{"formula": "Co2MnTi", "sg": "P4/mmm, tetragonal", "xc": "r2SCAN", "remark": "doubtful", "formation energy [eV/atom]": -0.40}
{"formula": "CdMg2As2O8", "sg": "P-1, triclinic", "xc": "r2SCAN", "remark": "doubtful: it includes the strain energy of another functional's geometry", "formation energy [eV/atom]": -1.98}